First-principles data

A surface Al atom (bonded to 5 O; 1.6 Å below the adsorbate-free surface's top heavy atom; one of 2 alike) beside intact adsorbed MoOCl4 on pristine (0001) facet of α-phase Al2O3 (adsorbed at an areal density of 0.73/nm²) was studied in PBEsol ΔSCF on r2SCAN+rVV10 geometries (remark: its lab check passed, but had no case like this; partly dissociated, with a bond stretched by over 18%; a bond of the surface opens), where its binding energy offset of the aluminum 2p3/2 photoemission peak from the substrate's own peak equals 0.01 eV.

A surface Al atom (bonded to 6 Ni and 2 Al, and to C of the adsorbate; 0.2 Å above the adsorbate-free surface's top heavy atom) beside intact adsorbed CF3 on bare NiAl(110) surface (adsorbed at an areal density of 1.08/nm²) was studied in r2SCAN ΔSCF on r2SCAN+rVV10 geometries (remark: its lab check passed, but had no case like this; at best metastable, as a reacted form is lower), where its binding energy offset of the aluminum 2p3/2 photoemission peak from the substrate's own peak equals -0.17 eV, its initial-state term of ΔE_B(Al 2p3/2) relative to the substrate line equals -0.12 eV and its ΔBE_final(Al 2p3/2) vs. substrate peak equals -0.05 eV.

Within r2SCAN ΔSCF on r2SCAN+rVV10 geometries, a surface Al atom (bonded to 3 N, and to C of the adsorbate; 0.1 Å below the adsorbate-free surface's top heavy atom) beside reacted SiMe4 (split into C3H9Si (on Al and N) and CH3 (on Al)) on bare AlN(10-10) surface (adsorbed at an areal density of 1.08/nm²) (remark: its lab check passed, but had no case like this; other products may be lower) is found to have a binding energy offset of the aluminum 2p3/2 photoemission peak from the substrate's own peak of 0.70 eV, an initial-state term of ΔE_B(Al 2p3/2) relative to the substrate line of 0.54 eV and a ΔBE_final(Al 2p3/2) vs. substrate peak of 0.16 eV.

Within PBEsol ΔSCF on r2SCAN+rVV10 geometries, a surface Al atom (bonded to 6 Ru and 3 Al, and to S of the adsorbate; level with the adsorbate-free surface's top heavy atom) beside reacted H2S (split into S (on Al and Ru) and 2 × H (on Ru)) on bare RuAl(110) surface (adsorbed at an areal density of 1.00/nm²) (remark: its lab check passed, but had no case like this; other products may be lower) is found to have a binding energy offset of the aluminum 2p3/2 photoemission peak from the substrate's own peak of 0.52 eV.

An Al atom (in CH3Al; bonded to C, and to 3 Co of the surface) of reacted AlMe2Cl (split into CH3Al (on Co), CH3 (on Co) and Cl (on Co)) on bare Co(0001) surface (adsorbed at an areal density of 1.19/nm²) was studied in r2SCAN ΔSCF on r2SCAN+rVV10 geometries (remark: not checked against measurements; other products may be lower), where its ΔBE(Al 2p3/2) vs. Al bonded to 2 C and Cl in AlMe2Cl(g) (adsorbate-free surface work function added) equals -2.97 eV, its initial-state part of the Al 2p3/2 shift (relative to Al bonded to 2 C and Cl in gaseous AlMe2Cl, after adding the adsorbate-free surface's work function) equals 0.59 eV and its final-state (screening) part of the Al 2p3/2 shift (relative to Al bonded to 2 C and Cl in gaseous AlMe2Cl, after adding the adsorbate-free surface's work function) equals -3.56 eV.

An Al atom (bonded to 2 C and Cl, and to O of the surface) of intact adsorbed AlMe2Cl on OH-terminated α-quartz SiO2(0001) with 9.7 OH nm⁻² as geminal silanols (adsorbed at an areal density of 0.70/nm²) was studied in HSE06 ΔSCF on r2SCAN+rVV10 geometries (remark: not checked against measurements), where its Al 2p3/2 CLS (reference: Al bonded to 2 C and Cl in AlMe2Cl gas) equals -1.58 eV.